Calculated properties

NiPd₃Ti₂Ge₃ (Amm2), -0.75% biaxial strain in the (001) plane / r2SCAN / lattice parameter a: 3.679 Å / cell length b: 11.21 Å / cell length c: 6.562 Å / mass per unit volume: 8.492 g/cc / average nearest-neighbor distance: 2.534 Å / shortest Ni–X distance (X in the first shell): 2.497 Å